hexagonal TaN (P-6m2), substrate-free layer, 1.3 nm thick, parallel to the (0001) plane, thickness 9 atomic layers, two Ta-terminated surfaces, plus an ordered top-side F adlayer, areal density 6.7 at./nm², T = 300 K, I ∥ [1-100]
functional: PBEsol on rescaled r²SCAN geometries
remark: not checked against measurements; a slightly lower magnetic state may exist
ballistic conductance per unit width: 5.35 G₀/nm
area-normalized ballistic conductance: 0.321 ×10¹⁵ S/m²
ballistic conductance per unit area relative to bulk: 6.92
σ/σ_bulk (same constant τ): 6.22

reaction Al(dmap)I2* → Al(dmap)I* + I* on Al-terminated NiAl(100), dmap: 1-dimethylamino-2-propoxide
functional: optB88-vdW//rev-vdW-DF2
remark: the same calculation in rev-vdW-DF2 missed its lab check; no saddle, as the path falls straight to the products
maximum energy along the proposed reaction path, relative to the adsorbed reactant: 0.12 eV
highest energy on the proposed pathway, relative to the vapour-phase reactant: -2.95 eV

a-Al₂O₃-coated a-In₃GaZn₂O₈, O atom (bonded to 3 Al at 1.74 to 1.79 Å; 2.3 Å from the defect's centre; 5.2 Å into the amorphous Al2O3 from the interface) at an O vacancy (charge 0; 4.2 Å into the amorphous Al2O3 from the interface) in a stack
functional: PBEsol ΔSCF on HSE06 geometries
remark: atoms' shifts narrowly missed their lab check; one small model of the interface
O 1s binding energy shift relative to the average inside the defect-free amorphous Al₂O₃: 0.07 eV
initial-state O 1s CLS vs. the mean line of the defect-free a-Al₂O₃ interior: 0.16 eV
total minus initial-state O 1s BE shift, both measured from the mean line inside the amorphous Al₂O₃ with the defect absent: -0.09 eV

a-In–Ga–Zn–O with cation ratio In:Ga:Zn = 1:3:6, O atom (bonded to 2 Ga and 2 Zn; 3.18 Å from the defect) at an O vacancy (charge 0; the missing O was bonded to 2 Ga and 1 Zn; nearest metals Ga at 1.5 Å, Ga at 1.6 Å, Zn at 2.4 Å, Ga at 3.3 Å and Zn at 3.5 Å)
functional: HSE06 on r²SCAN geometries
remark: such values missed their lab check; a learned potential made the glass
¹⁷O C_Q: 2.49 MHz

V_O in a-In-Ga-Zn-O (In:Ga:Zn = 1:2:1), 171-atom cell, configuration 3
functional: DD-PBE0 + transition-state theory with r²SCAN prefactors
remark: a learned potential made the glass; not checked against measurements; corrected for the glass's own relaxation
log10 of the diffusion pre-exponential factor D_0 in cm²/s, charge state +2, 100 to 400 °C: -2.5

HCOOH* → HCO* + OH* on Mo(321) precovered with 10.8 F atoms/nm², 1.11 nm² surface supercell
functional: harmonic transition-state theory on r²SCAN+rVV10//rev-vdW-DF2
remark: the same calculation in rev-vdW-DF2 missed its lab check on clean surfaces' barriers; any barrier to entering the layer is left out
log10 of the reactive sticking coefficient at 300 °C, neglecting site blocking by the layer: -1.3

added Co atom in a-TeO₂, ensemble mean over amorphous models, lowest-energy site in each
functional: PBEsol on r²SCAN geometries
remark: not checked against measurements; a learned potential made the glass; charge or spin leaves the guest in some cells; this method may prefer other sites
ε(+1/+2) − E_v: 1.42 eV
ε(0/+1) − E_v: 1.55 eV

4H-SiC (P63mc), Al on Si's site next to a vacancy of C, on the hexagonal site of C and the quasi-cubic site of Si, net spin 0 μB at charge +1 and 1 μB at charge 0, in a metastable form at charge +1
functional: r2SCAN meta-GGA
remark: such barriers missed their lab check, and real ones can be far lower
E_b (Marcus), electron capture, q = +1: 0.26 eV
ΔE_b for hole capture, q = 0 (classical, from potential energy curves along the configuration coordinate): 0.70 eV
hole capture barrier from Marcus theory (initial charge state 0): 0.70 eV

gas-phase dissociative electron attachment e⁻ + Co(CO)2(NO)(py) → Co(CO)2(py) + NO⁻, py: pyridine
functional: r²SCAN-D4//ωB97X-D3(BJ)
remark: not checked against measurements
0 K thermochemical threshold energy: 2.22 eV

H₂* → 2H* step on Ru(10-15) precovered with 2,4-dimethylpentadienyl (dmpd) at 1.8 per nm², 1.69 nm² cell, dmpd: 2,4-dimethylpentadienyl
functional: r²SCAN+rVV10//rev-vdW-DF2
remark: the same calculation in rev-vdW-DF2 missed its lab check on clean surfaces' barriers; an adsorbed state may be short-lived; it may split as it lands; the top lies below the separated reactants or products
transition-state energy relative to the adsorbed reactant: -0.01 eV

pristine (101) face of TiO₂ in the anatase structure, ordered monolayer of the phosphonic acid C11H26NO3P (R-PO(OH)2 → RPO3H* + H*, R = 11-aminoundecyl, H* on a surface anion), 3.45 molecules/nm², 2 per cell
functional: rev-vdW-DF2
remark: not checked against measurements
grafting energy per molecule from the vapour onto the ungrafted surface (favourable when negative): -3.04 eV
areal reaction energy ΔE/A (uncoated surface and gas as reference, ΔE < 0 favorable): -10.5 eV/nm²

interstitial H in amorphous In-W-O with an In/W atomic ratio of 14/1, 156-atom cell, configuration 5
functional: HSE06 + transition-state theory with r²SCAN prefactors
remark: a learned potential made the glass; the activation energy is too high, to judge by measurements on In-Ga-Zn oxides
activation energy for defect diffusion (charge +1, 100–400 °C): 1.39 eV
log10 of the diffusion pre-exponential factor D_0 in cm²/s, charge state +1, 100 to 400 °C: -0.9

MgZnSe2 (P-4m2), interstitial Ni, an ordered alloy
functional: r²SCAN+rVV10
Bader charge on Ni for defect charge state q = +2: 0.67 e
Bader charge on Ni for defect charge state q = +1: 0.32 e
Bader charge on Ni for defect charge state q = 0: 0.01 e

quartz (SiO₂) (P3₂21), Ge–H complex (Ge_{Si}–Hᵢ), spin-polarized, total moment 0 μB at charge state +1 and 1 μB at charge state 0
functional: r2SCAN meta-GGA
remark: it has rearranged away from the named sites; one charge is never the lowest (negative U)
offset ΔQ of the potential energy curve minima for charge states +1 and 0: 9.26 amu^½ Å
largest shift in atomic position between the relaxed +1 and 0 charge states: 0.96 Å

hydrogenated amorphous silicon carbide (SiC:H) with 42% H (modelled as Si40C44H60), reaction Si-Si + CH3OH → Si-OCH3 + H-Si of one molecule with one Si-Si bond, at one 2.4 Å bond picked for a low transition state and for a low product, with the attacked Si bonded to 3 C and 1 Si, and the leaving Si to 3 C and 1 Si at angles of 96°, 101° and 118° to the bond, with the molecule beside it, before it reacts
functional: r²SCAN+rVV10
remark: the glass is a bond-switching model
Si(attacked)–Si(leaving) distance: 2.41 Å
d(Si–O) between the attacked atom and the O from the molecule: 5.15 Å
internuclear distance r from the transferred H to the O of the attacking molecule: 0.97 Å
distance between the leaving Si and the transferred H: 5.41 Å

orthorhombic HfO₂ (Pca2₁), C–Ti complex (C_{O}–Ti_{Hf}), charge +2, at a 3-fold site of O, C1 symmetry, atom: the defect's C, with 2 O, 1 Ti and 1 Hf as neighbours
functional: r2SCAN meta-GGA
largest wavenumber from the one-atom partial Hessian (rest of the lattice frozen): 853 cm⁻¹
middle principal Einstein frequency of the atom with the rest of the lattice held fixed: 608 cm⁻¹
lowest vibrational wavenumber from the single-atom partial Hessian (all other atoms frozen): 599 cm⁻¹

non-polar orthorhombic (Pbcn) HfO2 with Sc on 9.38% of the cation sites and V on 9.38% of the cation sites, stress-free, one quasi-random Hf26Sc3V3O64 cell
functional: r²SCAN+rVV10
remark: not checked against measurements
calculated band-gap energy (counting any defect levels): 2.43 eV

Ge-substituted Hf₀.₇₅Zr₀.₂₅O₂ with the tetragonal P42/nmc structure and an Ge cation fraction of 6.25%, unstressed, disorder represented by a single Hf₂₃Zr₇Ge₂O₆₄ quasirandom cell
functional: DFT-LDA
remark: not checked against measurements; the cell is held, and may deform if free
average high-frequency dielectric constant ε_∞: 5.24

Ge-doped antipolar orthorhombic Pbca Hf₀.₂₅Zr₀.₇₅O₂ with 3.12% of the cation sites occupied by Ge, unstressed, disorder represented by a single Zr₂₄Hf₇GeO₆₄ quasirandom cell
functional: GGA-PBEsol
remark: not checked against measurements
calculated band-gap energy (counting any defect levels): 3.37 eV

a shorted capacitor of wurtzite AlN (0001) between Ru(0001) electrodes, 8 cation planes thick, hcp Ru strained to fit the film, abrupt single-domain model, with 1/3 N added for each outermost cation at its top interface, at the top electrode
functional: PBEsol with a finer k-mesh on r²SCAN+rVV10 geometries
remark: the same calculation in r2SCAN+rVV10 missed its lab check; includes any change in the interface's bonding
change in electron Schottky barrier height on polarization reversal (P away from minus toward the electrode): -0.49 eV

Ge(110) capped by a monolayer of H, one on each topmost Ge, etch step (*Ge)(*GeH)2Ge• + HF(g) → (*Ge)(*GeH)2GeF + H(g) (the dangling bond taking F from HF), surface unit cell of 1.36 nm²
functional: r²SCAN+rVV10
remark: not checked against measurements
reaction energy from the separated reactants to the separated products: 1.06 eV

amorphous In-Ga-Zn oxide (In:Ga:Zn = 5:1:3), O atom (bonded to 2 In and 1 Zn; to 2 In and 2 Zn without the defect; 2.89 Å from the defect) at an O vacancy holding two H (charge 0; as two H on metals; the missing O was bonded to 2 In and 2 Zn; nearest metals In at 2.1 Å, Zn at 2.3 Å, In at 2.4 Å, Zn at 2.6 Å and Zn at 3.7 Å)
functional: HSE06 on r²SCAN geometries
remark: such values missed their lab check; a learned potential made the glass
¹⁷O C_Q: 5.01 MHz

amorphous TiSi2O6, reaction Ti-O + NH3 → Ti-NH2 + H-O of one molecule with one Ti-O bond, at one 1.93 Å bond picked as typical, with the attacked Ti bonded to 5 O, and the leaving O to 3 Ti at angles of 92° and 128° to the bond, in the product
functional: r²SCAN+rVV10
remark: a learned potential made the glass; other bonds change too
net Bader charge of the titanium atom under attack: 2.25 e
leaving O Bader charge: -1.23 e
Bader charge on the N atom of the molecule: -1.43 e
AIM charge on the hydrogen atom being transferred: 0.63 e

c-BN, substitutional Zn on the B site, charge 0, spin 1/2, about C3v symmetry, nucleus: N with 3 B at 1.50 to 1.53 Å and 1 Zn at 1.81 Å, 2.96 Å from the atom with the most spin, mean of 3 alike
functional: HSE06 hybrid DFT
¹⁴N isotropic hyperfine coupling constant: 1.37 MHz
¹⁴N dipolar HFCC A_dip (A∥ = A_iso + 2A_dip): 3.07 MHz
quadrupolar coupling constant C_Q for nitrogen-14: -1.76 MHz
asymmetry parameter of the electric-field-gradient (EFG) tensor: 0.26
Voronoi spin population of the atom: 0.048 electrons
net s-electron spin within the atom's projector augmented-wave sphere: 0.001 electrons

otherwise clean silicon(111)-2×2 with adatoms, reaction I* + H* → HI(g) (recombinative desorption) at an adatom and the nearest rest atom (Ge-I and Ge-H), surface cell area 1.54 nm²
functional: r²SCAN+rVV10
zero-point vibrational contribution to the energy of reaction to the separated products: -0.10 eV

rock-salt MgO, substitutional vanadium on the Mg site, spin-polarized, total moment 2 μB at charge state +1 and 3 μB at charge state 0
functional: HSE06 hybrid DFT
ε(0/+1) − E_v: 3.71 eV
E_c − ε(0/+1): 2.83 eV

Ga₂O₃ in the amorphous phase, Ga atom (bonded to 5 O; 2.38 Å from the defect) at interstitial H (charge -1; as a hydroxyl; nearest metals Ga at 2.3 Å, Ga at 2.3 Å, Ga at 2.4 Å, Ga at 2.5 Å and Ga at 2.9 Å)
functional: r2SCAN meta-GGA
remark: not checked against measurements; a learned potential made the glass; metals trap two of the electrons; includes a lasting rearrangement of the glass; without the cell's charged background, about 0.2 eV higher per unit of positive charge; with the core hole its sign may differ
Ga 1s binding energy shift in the initial-state approximation, relative to the Ga mean in the pristine film: 0.09 eV
initial-state contribution to the Ga 1s binding energy shift, referenced to the same atom with no defect present: 0.04 eV

wurtzite ZnO (P63mc), N on O's site next to a vacancy of Zn, net spin 1 μB at charge 0 and 2 μB at charge -1, in a metastable form at charge 0
functional: HSE06 hybrid DFT
remark: one charge is never the lowest (negative U); may be a broken-symmetry spin state; such values missed their lab check
0 K emission peak width (FWHM) for capture of a CBM electron by the 0 charge state: 0.44 eV

reaction NiCp(NO)* + H* → Ni(NO)* + CpH* on Al-terminated Ni2Al3(10-11)
functional: RPBE//rev-vdW-DF2
remark: probably too high; only an estimate, as no saddle converged
barrier height from the separately adsorbed reactants: 2.36 eV

N diffusion along the coincidence interface of Rh(111) with TiN(001), coincidence-site match of 16:11 surface cells, θ = 4.3°, TiN strain 2.4%, -0.8%
functional: r2SCAN meta-GGA
remark: this method missed its lab check; an idealized interface
E_seg relative to the most stable bulk Rh site (negative = bound): -1.17 eV

tetragonal ZrSiO₄ (I4₁/amd), F–vacancy complex (F_{O}–V_{Si}), minimum-energy configuration at every charge state
functional: HSE06 hybrid DFT
remark: not checked against measurements
relaxation volume in charge state 0: 3.5 Å^3

slab of AlN(0001) passivated with OH on ¾ of its uppermost Al atoms and H₂O on the remaining ¼, at an added HCl coverage of 8.0 per nm², surface unit cell of 1.00 nm²
functional: r²SCAN+rVV10
remark: a rebuilt layer, which a real surface needn't reach; the polar slab has an unscreened field; the starting surface has a lower form
mean Bader charge of added H bonded to 1 N: 0.39 e
average H–N bond length of added H bonded to 1 N: 1.024 Å